Calculated properties

bare Pnma-NiSi(010) (shortest cell edge along b), C atom (bonded to 3 H and C) of intact adsorbed EtOH, surface coverage 0.89 nm⁻²
functional: r2SCAN ΔSCF on r2SCAN+rVV10 geometries
remark: its lab check passed, but had no case like this; the thin slab distorts; the surface is metastable, as it has a lower form; the hole is probably overscreened in this small cell
C 1s core-level binding energy (CLBE, Fermi-level reference, aligned to one measured peak): 285.62 eV

gas-phase ligand-exchange reaction InF$_3$ + Si$_2$H$_6$ → InHF$_2$ + SiH$_3$SiH$_2$F
functional: ωB97M-V//ωB97X-D3(BJ)
remark: not checked against measurements
Δ‡H at 298 K (singlet PES, referenced to separated reactants): -12.6 kJ/mol

Yb-doped antipolar orthorhombic Pbca HfO$_2$ with 18.8% Yb on the cation sites and 4.69% charge-compensating O vacancies on the O sites, zero stress, one Hf$_{26}$Yb$_6$O$_{61}$ special quasirandom structure (SQS)
functional: HSE06 on r2SCAN+rVV10 geometries
remark: not checked against measurements; the polar phase is strongly distorted; a more distorted form of the stress-free polar phase is lower; the antipolar phase is strongly distorted; 4f levels left out
highest occupied energy level vs. that of the polar Pca2_1 polymorph, aligned on the anions: 0.03 eV
E$_{CBM}$ − E$_{CBM}$(polar Pca21 phase), aligned at the anions: 0.12 eV

Ti2GaN in P63/mmc, r2SCAN structure
functional: HSE
product of bulk resistivity and electron mean free path for current along a, with constant mean free path: 16.5 ×10⁻¹⁶ Ω m²
c-axis ρ₀λ figure of merit in the constant-mean-free-path approximation: 14.2 ×10⁻¹⁶ Ω m²
resistivity × mean free path (constant MFP, based on direction-averaged conductivity): 15.7 ×10⁻¹⁶ Ω m²

Si-terminated Mo$_5$Si$_3$(110) with an adlayer of NH, surface cell area 1.01 nm²
functional: RPBE//rev-vdW-DF2
remark: not checked against measurements
ΔE$_f$ per adsorbate at 1.0 nm^-2 vs. NH$_3$(g) and H$_2$(g), mean: -0.40 eV
ΔE$_f$ per adsorbate at 4.0 nm^-2 vs. NH$_3$(g) and H$_2$(g), mean: -0.24 eV
ΔE$_f$ per adsorbate at 6.0 nm^-2 vs. NH$_3$(g) and H$_2$(g), mean: -0.16 eV
ΔE$_f$ per adsorbate at 8.0 nm^-2 vs. NH$_3$(g) and H$_2$(g), mean: -0.14 eV
ΔE$_f$ per adsorbate at 9.9 nm^-2 vs. NH$_3$(g) and H$_2$(g), mean: -0.02 eV

bixbyite In$_2$O$_3$ in Ia-3, No. 206, As interstitial defect (As$_{i}$), minimum-energy geometry along the jump path
functional: GGA-PBEsol
remark: a rival form or path lies close; not checked against measurements
lowest of the three principal elastic dipole components, charge +3, Fermi level pinned to the VBM (positive = lattice dilation): 16.1 eV
intermediate principal value of the force dipole tensor (elastic dipole, positive for dilation of the crystal) in the +3 charge state, E$_F$ at the valence band top: 16.1 eV
largest eigenvalue of the defect force-dipole tensor at charge +3, with the Fermi level at the valence band edge (positive when the defect expands the lattice): 26.3 eV

COOH on Ni-terminated δ-Ni$_2$Si(100), indexed with b < a < c
functional: r2SCAN+rVV10//rev-vdW-DF2
remark: the same calculation in rev-vdW-DF2 missed its lab check
formation energy relative to H$_2$O(g), CH$_4$(g) and H$_2$(g): 1.33 eV

bare Si(100), with buckled dimers (p(2×2)), C atom (in CH3AlCl; bonded to 3 H and Al) of reacted AlMe2Cl (split into CH3AlCl (on Si) and CH3 (on Si)), coverage 0.85 per nm²
functional: r2SCAN ΔSCF on r2SCAN+rVV10 geometries
remark: its lab check passed, but had no case like this; other products may be lower
C 1s core-electron binding energy (CEBE) from the adsorbate-free substrate's vacuum level on a scale anchored to one measured line: 287.84 eV

interstitial oxygen in amorphous InGaZnO$_4$, at a site where it rests at charge 0 as a peroxide ion, with O bonded to In at 2.12 Å, In at 2.16 Å, and O bonded to In at 2.11 Å, Fermi level at the conduction band minimum, against ½O2
functional: HSE06 (relaxed in HSE06)
remark: a learned potential made the glass; not checked against measurements, and a related check on crystals missed; one site in one model
formation energy in charge state 0: 0.92 eV
formation energy in charge state -1: -0.06 eV
formation energy in charge state -2: -1.31 eV

gaseous TiCp(OMe)2, name: (cyclopentadienyl)dimethoxotitanium
functional: ωB97M-V//ωB97X-D3(BJ)
remark: not checked against measurements; a ground state's spin is unsure; more diffuse functions might bind the anion more; the ion is at best metastable
adiabatic electron affinity: -0.03 eV
VDE of the anion: 0.08 eV

one K atom on free-standing monolayer 1H-MoSe2 with two neighbouring empty Se columns, where it lands
functional: r2SCAN+rVV10
remark: this method missed its lab check
normal distance to the central plane of the 2D layer: 3.59 Å

Al2O3 on 4H-SiC(0001), mean line of the regular Si atoms inside the 4H-SiC in a stack
functional: r2SCAN ΔSCF on HSE06 geometries
remark: one small model of the interface
Si 2p BE (vs. 4H-SiC VBM, calibrated to one measured line): 99.61 eV

the aqueous cleavage of the Si-Cl bond of Si(OSiH3)3-Cl (a cluster model of SiO2 with leftover Cl) by F⁻, 3 further explicit waters, etchant at 1 mol/L, associative path
functional: ωB97M-V/C-PCM//B3LYP-D4
remark: this method missed its lab check
G$_{rel}$ of the reactant complex (RC) at 25 °C, with the infinitely separated reactants set to zero: 49.6 kJ/mol
Gibbs energy of the addition intermediate at 25 °C measured from the isolated reactants: -9.2 kJ/mol
Gibbs free energy of TS2 (Si–Cl bond cleavage) relative to the separated reactants at 25 °C: -6.4 kJ/mol
Gibbs energy ΔG of the post-reactive complex relative to the reactants at infinite separation (25 °C): -57.0 kJ/mol

a-SiC:H (42 at.% H, Si$_{40}$C$_{44}$H$_{60}$), reaction Si-CH3 + H2 → Si-H + CH4 of one molecule with one Si-CH3 bond, at a representative 1.88 Å Si–C bond, with the attacked Si coordinated by 4 C, and the leaving C by 3 H and 1 Si at 109°, 112° and 113° to that bond
functional: rev-vdW-DF2 on r2SCAN+rVV10 geometries
remark: not checked against measurements; the glass is a bond-switching model
initial-state energy (molecule next to the bond) referenced to the free gas and the bare glass: 0.22 eV

monocation [Ru(CH$_2$N$_5$)(H$_2$O)$_5$]⁺ in water solution, octahedral, singlet, ligand bound by 1 ring N; ligand, in any protonation state: 5-aminotetrazolate
functional: B3LYP-D4/C-PCM with no outer waters
maximum harmonic frequency ω$_{max}$: 3813 cm^-1

H-transfer step from adsorbed CH$_3$CH$_2$CH$_3$ to the Co(0001) surface, CH$_3$CH$_2$CH$_3$* → CH$_3$CH$_2$CH$_2$* + H*
functional: rev-vdW-DF2
remark: not checked against measurements
reaction energy at infinite separation of the adsorbed species: -0.05 eV

perovskite modification of NaNbO$_3$, R3c phase, no external stress
functional: GGA-PBEsol
remark: not checked against measurements; functionals give different space groups
lowest non-acoustic phonon frequency at the gamma point (20-atom cell, LO-TO splitting omitted): 82 cm^-1
highest Γ-point optical phonon frequency (20-atom cell, without LO-TO splitting): 903 cm^-1

gas-phase reaction BH(NMe2)2 → BH(NMe2) + NMe2
functional: ωB97M-V//PBE0-D3(BJ)
remark: not checked against measurements
bond dissociation enthalpy, ΔH_298: 475.0 kJ/mol
G(products) − G(reactants) at 298 K and 1 bar: 417 kJ/mol
G(products) − G(reactants) at 500 K and 1 bar: 377 kJ/mol
G(products) − G(reactants) at 700 K and 1 bar: 338 kJ/mol

aqueous equilibrium [Si(C6H4O2)(OH)3]⁻ + C6H6O2 ⇌ [Si(C6H4O2)2(OH)]⁻ + 2 H2O, ligand, in any protonation state: catecholate
functional: ωB97M-V/SMD//B3LYP-D4 with 12 explicit outer waters plus a DLPNO-CCSD(T) correction found without them
remark: not checked against measurements, and ωB97M-V/SMD's mean absolute error on binding constants is 1.8 log units
log K at 25 °C: 3.5

Al(CH$_3$)I$_2$ on Mo(110)
functional: optB88-vdW//rev-vdW-DF2
remark: the same calculation in rev-vdW-DF2 missed its lab check on binding energies; a bond is so stretched that an adsorbate may be little more than its pieces; a pose with a barely broken bond is lower; some starts fell apart, so it may be short-lived
harmonic Gibbs free energy of adsorption at 10 Pa and 200 °C: -2.63 eV
harmonic Gibbs free energy of adsorption at 10 Pa and 300 °C: -2.35 eV
harmonic Gibbs free energy of adsorption at 10 Pa and 400 °C: -2.08 eV

NH$_2$/OH/NH-terminated amorphous Si$_2$N$_2$O (1.7, 3.4 and 3.4 groups/nm², respectively), reaction N-H* + GeH4 → N-GeH3* + H2, 1.18 nm² supercell
functional: optB88-vdW//r2SCAN+rVV10
remark: r2SCAN+rVV10 missed its lab check on barriers; its edge-sharing tetrahedra may be unusually reactive; one patch of a glass that a learned potential made; the slab has a lower form
surface reaction barrier starting from the adsorbed state: 1.77 eV
apparent barrier (transition state vs. separated reactants): 1.44 eV

amorphous SiO2 with 4.1 OH per nm², (2,4-dimethylpentadienyl)(ethylcyclopentadienyl)ruthenium adsorbed on a full inhibitor layer of acetic acid (bound by AcOH + OH* → C2H3O2* + H2O; 3.4 per nm²), 1.45 nm² cell
functional: r2SCAN+rVV10
remark: not checked against measurements; crowded by its periodic images; one patch of a glass that a learned potential made; the slab has a lower form
molecular adsorption energy (negative if bound): -0.74 eV

gas-phase dissociative electron attachment e⁻ + Hf(NH2)2(NMe2)2 → Hf(NH2)(NMe2)2⁻ + NH2
functional: PBE0-D3(BJ)//ωB97X-D3(BJ)
remark: not checked against measurements
minimum energy thermochemically required for the reaction at 0 K: 4.32 eV

C$_2$H$_2$ on p(2×2)-O/Ru(0001), 0.25 ML O in hcp hollows, molecular adsorption, coverage 0.99 nm⁻²
functional: r2SCAN+rVV10
shortest bond from adsorbate C to surface Ru: 2.04 Å
largest C-C bond length change, adsorbed minus free molecule: 0.187 Å
largest adsorption-induced change in C-H bond length: 0.029 Å

clean W(110), reaction Hf(MeCp)2Me(OMe) → Hf(MeCp)2(OMe)* + Me* (Hf(MeCp)2Me(OMe) = methoxo(methyl)bis(methylcyclopentadienyl)hafnium) at a full inhibitor layer of ethanol (bound by EtOH → C2H5O* + ½ H2; 6.7 per nm²), 1.48 nm² supercell
functional: rev-vdW-DF2//r2SCAN+rVV10
remark: not checked against measurements; an unconfirmed saddle; the inhibitors move aside, over an unknown barrier
apparent barrier (transition state vs. separated reactants): 2.28 eV
surface reaction barrier starting from the adsorbed state: 2.92 eV
ΔE‡ shift of the TS level by the inhibitor (inhibited − uninhibited, best site on each): 4.82 eV

an adlayer of atomic Cl on Al-terminated Al3Ti(110), 1.4 nm² cell
functional: r2SCAN+rVV10//rev-vdW-DF2
remark: not checked against measurements; lies above a mixture of thinner and denser layers in rev-vdW-DF2
adlayer formation energy per adsorbate at 5.7/nm², with gas-phase Cl$_2$ as the reference state: -2.37 eV

a single Mo adatom on Cu(111) with Ti in a quarter of its top layer
functional: r2SCAN+rVV10
remark: not checked against measurements; the program warned about an electronic state; the added element's arrangement is assumed
E$_d$ (hopping, easiest direction): 0.314 eV

clean GaAs(110) slab, 1.35 nm² surface cell
functional: r2SCAN+rVV10
highest occupied energy level of the slab with respect to vacuum: -5.17 eV
absolute conduction band edge energy of the slab (vacuum scale): -4.08 eV

amorphous silicon oxycarbide with 9% C and no H (modelled as Si42C10O64), one NO molecule, at one cell's bottleneck, in a ring of 6 Si, 1 C and 5 O atoms, centred 1.6 Å from the nearest atom of the undisturbed glass, closest contact O to O 2.27 Å
functional: r2SCAN+rVV10
remark: the glass is a bond-switching model; the search can miss sites where the gas takes an electron or reacts
jump distance: 8.1 Å
Δr$_{max}$ of the glass atoms (initial to final state of the jump): 0.0 Å
E$_m$ of that single hop from its higher-energy site (coarser settings): 2.39 eV
E$_{TS}$ − E(deeper site) for that single hop at coarser settings: 2.44 eV

the gas-phase dissociation SnMe3(NH2) → SnMe2(NH2) + CH3
functional: ωB97M-V//ωB97X-D3(BJ)
remark: not checked against measurements
ΔE$_{diss}$(0 K): 2.88 eV

the gas-phase oxidative addition Rh(C2H4)2(acac) + HCl → RhH(C2H4)2(acac)Cl, acac: acetylacetonate
functional: PBE0-D3(BJ)//ωB97X-D3(BJ)
remark: the same calculation in ωB97M-V missed its lab check on transition metals' reaction enthalpies
heat of reaction ΔH at 298 K: -1.2 kJ/mol

gaseous HfO, name: hafnium monoxide
functional: ωB97X-D3(BJ)
distance between Hf and O: 1.723 Å